{"compound": "SiF3I adsorbed on Si-terminated hexagonal MoSi2(10-11)", "method": "r2SCAN+rVV10//rev-vdW-DF2", "remark": "the same calculation in rev-vdW-DF2 missed its lab check", "Ead (negative = bound) [eV]": -0.38, "formation energy relative to HF(g), SiH4(g), HI(g) and H2(g) [eV]": -5.11}
{"compound": "TiCpCl3 adsorbed on N/Ti-terminated TiN(100)", "method": "optB88-vdW//rev-vdW-DF2", "remark": "the same calculation in rev-vdW-DF2 missed its lab check", "Ead (negative = bound) [eV]": -2.16, "formation energy taking Ti(s), CH4(g), HCl(g) and H2(g) as the reference states [eV]": -1.26}